First-principles data

When Zr₂TiPt₄Si₄ in Immm, no. 71 (uniaxially strained by +2.4% along [010]) is calculated with r2SCAN, the cell length a is 3.992 angstrom, the lattice parameter b is 6.936 angstrom, the lattice parameter c is 12.87 angstrom, the ρ is 10.46 g/cc, the average nearest-neighbor distance is 2.498 angstrom and the d_min(Si–first shell) is 2.355 angstrom.